Q: What does r2SCAN+rVV10 give for the band of the Mo-O stretch of O bonded to Mo and Si (mixed with the Si-O stretch of O bonded to Mo and Si; bend of OH bonded to Si; one mode per cell) at the reacting site after the step O-H* + MoCl5 → O-MoCl4* + HCl on α-cristobalite SiO2(101) with 4.9 single silanols per nm² (1.6 nm² cell) (remark: the product may have lower forms)?
A: The mean length of the bonds involved in the stretch is 1.790 angstrom, the Cartesian spring constant between the bonded atoms along the internuclear axis is 28.7 eV/Å² and the participation of the named motion in the band is 34 %.